Task: estimate the DFT (r2SCAN) result for ordered AgI$_{0.25}$Cl$_{0.75}$ (#221) (remark: doubtful: the cell and its end members may not have kept one structure).
Answer: energy relative to the composition-weighted average of AgCl and AgI in their Fm$\bar{3}$m forms 19.07 meV per atom

Q: What does HSEsol give for ordered AgI$_{0.5}$Cl$_{0.5}$ (#123) (remark: doubtful: it includes the strain energy of another functional's geometry)?
A: The energy relative to the composition-weighted average of AgCl and AgI in their Fm$\bar{3}$m forms is 23.87 meV per atom.